crystal  case  method  remark  initial-state Zn 1s core-level binding energy shift relative to the Zn average in the defect-free film [eV]  defect-induced initial-state shift in the Zn 1s binding energy of the same atom [eV]
amorphous GaZnO_x (Ga/Zn = 1/5)  Zn atom (bonded to 4 O; to 5 O without the defect; 3.22 Å from the defect) at an O vacancy holding two H (charge 0; as two H on metals; the missing O was bonded to 4 Zn; nearest metals Zn at 1.6 Å, Zn at 2.1 Å, Zn at 2.1 Å, Zn at 2.7 Å and Zn at 3.5 Å)  r²SCAN  not checked against measurements; a learned potential made the glass; includes a lasting rearrangement of the glass; with the core hole its sign may differ  0.15  -0.03
amorphous GaZnO_x (Ga/Zn = 1/2)  Zn atom (with a share of the trapped electrons; neighbours O at 1.91, 2.05 and 2.31 Å; nearest metal Zn at 2.34 Å; 4.9 Å from the defect) at interstitial H (charge -1; as a hydroxyl; nearest metals Zn at 2.4 Å, Zn at 2.4 Å, Zn at 2.4 Å, Zn at 2.7 Å and Ga at 2.9 Å)  r²SCAN  not checked against measurements; a learned potential made the glass; it may ionize in a larger cell; metals trap two of the electrons, and in HSE06 such forms are almost never as stable as charge +1; includes a lasting rearrangement of the glass; without the cell's charged background, about 0.2 eV higher per unit of positive charge; with the core hole its sign may differ  0.27  -0.60